Q: What does TM give for the (100) surface of CsNa2TaS4 [I-42m] (3.6 Å film)?
A: The ionization potential (IP) is 5.54 eV.

Task: estimate the PBEsol result for In2Bi3Sb [P-6m2].
Answer: E_form 0.04 eV/atom

Task: estimate the BEEF-vdW result for neutral Ni on the Mn site in Ac₂MnNiO₆ [C2/m, No. 12] (periodic cell with 40 atoms) (remark: doubtful: the moment doesn't fit the electron count, so bands are partly filled on this k-mesh).
Answer: net spin magnetic moment per cell 16.74 Bohr magnetons and maximum spin magnetic moment on a single atom 2.906 Bohr magnetons

Task: estimate the PBEsol result for Sc₃Pd₂Al₃Si [P6̄2m, No. 189].
Answer: stiffness matrix element C33 146.6 GPa, stiffness matrix element C44 68.65 GPa, Voigt-Reuss-Hill Poisson ratio ν_VRH 0.273, aggregate compressional wave velocity V_P 6.220 km/s, transverse wave speed c_T in a polycrystalline solid 3.478 km/s and Debye temperature from elastic constants 446.4 K